Computed values

Li2BiSbO4 (P2/m, No. 10)
functional: r²SCAN
average volume per atom: 13.0 Å³/atom